Simulation summary

We ran HSE06 ΔSCF on r²SCAN geometries on an In atom (with a share of the trapped electrons; neighbours O at 2.13, 2.17, 2.24 and 2.41 Å; nearest metal Zn at 2.53 Å; 2.88 Å from the defect) at interstitial H (charge -1; as a hydroxyl; nearest metals Zn at 2.6 Å, In at 2.7 Å, In at 2.7 Å, Zn at 2.9 Å and In at 2.9 Å) in amorphous In-Ga-Zn oxide (In:Ga:Zn = 2:1:2) (remark: not checked against measurements; a learned potential made the glass; it may ionize in a larger cell; metals trap two of the electrons, and in HSE06 such forms are almost never as stable as charge +1; without the cell's charged background, about 0.2 eV higher per unit of positive charge) and found that its indium 3d core-level binding energy minus its mean value in the film without defects is -0.88 eV.
We ran PBE0-D3(BJ)//ωB97X-D3(BJ) on dissociative electron capture by gaseous GaHI to give GaH + I⁻ (remark: not checked against measurements) and found that its reaction threshold energy from thermochemistry at 0 K is -1.10 eV.
When an Al atom (in C3H8AlO2; bonded to 2 O, and to 2 O of the surface) of the adsorbed product of the step O-AlMe(OiPr)* + H2O → O-Al(OH)(OiPr)* + CH4 (earlier: AlMe2(OiPr) monomer binds at O-H and loses Me as CH4) on a-InGaZnO4 functionalized with OH at 6.9 groups/nm² (coverage 0.86 per nm²) is calculated with PBEsol ΔSCF on r²SCAN+rVV10 geometries (remark: not checked against measurements; one small patch, and a learned potential made the glass; the surface is metastable, as it has a lower form; the product may have lower forms), the EB(Al 2p3/2) − EB(Al 2p3/2 of gaseous AlMe2(OiPr), site bonded to O and 2 C) is -0.95 eV.
When an additional rubidium atom in the amorphous Si3N4 matrix (Fermi level at mid-gap) is calculated with r2SCAN (remark: not checked against measurements; a learned potential made the glass; the guest binds to a flaw of the glass in some cells), the stable charge state q is 1 e.
When dissociative electron attachment to gas-phase SnCl2(AsH3) giving SnCl(AsH3)⁻ (a weakly bound complex of fragments) + Cl is calculated with PBE0-D3(BJ)//ωB97X-D3(BJ) (remark: not checked against measurements), the reaction threshold energy from thermochemistry at 0 K is 2.72 eV.
When an extra Ga atom in amorphous SiOₓ with x = 1.5 (charge +3, Fermi level at mid-gap, mean over cells' lowest sites) is calculated with HSE06 on r²SCAN geometries (remark: not checked against measurements; the glass is a bond-switching model), the solution energy relative to a free Ga atom is 4.07 eV.
When the etch step (*N)SnF3 + HF(g) → *NH + SnF4(g) (HF breaking the last Sn-N back bond; once the site has reacted with 2 HF; Sn in place of the reacting Si atom; the site also has a dative bond to *NH; the site also has a dative bond to *NH2) on β-Si3N4(0001) with 6.0 NH2 and 6.0 NH per nm² (1.50 nm² cell) is calculated with transition-state theory on RPBE//r²SCAN+rVV10 (remark: r2SCAN+rVV10 missed its lab check on barriers; the products lie above the transition state), the log10(r/s⁻¹) for barrier crossing per vacant site from the gas at 1 Torr and 250 °C is -5.3, the log10(r/s⁻¹) for barrier crossing per vacant site from the gas at 1 Torr and 600 °C is -2.2, the log₁₀ of the surface reaction rate constant k (s⁻¹) from the adsorbed state at 25 °C is -8.0, the log₁₀ of the surface reaction rate constant k (s⁻¹) from the adsorbed state at 250 °C is 0.7 and the log₁₀ of the surface reaction rate constant k (s⁻¹) from the adsorbed state at 600 °C is 5.3.
We ran r²SCAN+rVV10 on platinum cluster (n = 5) on a bare GaN(10-10) substrate (unreacted with the surface) (remark: this method missed its lab check; a larger cell may hold a lower, longer shape) and found that its energy of the heaped or upright form less the flat-lying form is 0.19 eV.